At the DFT (PBE) level, tetragonal Na1 O6 Rb1 Ta2 (space group P4/mmm, tetragonal) (in the KNaTa2O6 lattice) shows a calculated bandgap energy of 2.17 eV.
At the DFT-LDA level, Ti (space group P6/mmm) (+1% biaxial strain in the (10-10) plane) shows a calculated bandgap energy of 0.00 eV. Experimentally, unstrained Ti (hexagonal) has a band gap of 0 eV (a metal, no gap).
According to DFT (PBE), rhombohedral Bi2 Te6 W1 (space group R-3, rhombohedral) (under an applied pressure of 1.5 GPa) has a calculated bandgap energy of 0.00 eV.
According to PW91, cubic Ca1 Hf1 O6 Sn1 Sr1 (space group F-43m, cubic) has a calculated bandgap energy of 3.86 eV.